{"compound": "yttrium(III) sulfide", "space_group": "Ia-3", "method": "r²SCAN+rVV10", "Vzz at the S nucleus [×10²¹ V/m²]": -1.26, "EFG asymmetry (S)": 0.87, "modulus of the sulfur nuclear quadrupole coupling e²Qq/h [MHz]": 2.11, "highest nuclear quadrupole resonance frequency of sulfur [MHz]": 1.18}
{"compound": "Co3Ru", "space_group": "P6_3/mmc", "method": "r²SCAN", "Vzz at the Co nucleus [×10²¹ V/m²]": -0.20, "EFG asymmetry (Co)": 0.58, "modulus of the cobalt nuclear quadrupole coupling e²Qq/h [MHz]": 2.01, "highest nuclear quadrupole resonance frequency of cobalt [MHz]": 0.416, "Vzz at the Ru nucleus [×10²¹ V/m²]": -0.87, "EFG asymmetry (Ru)": 0.00}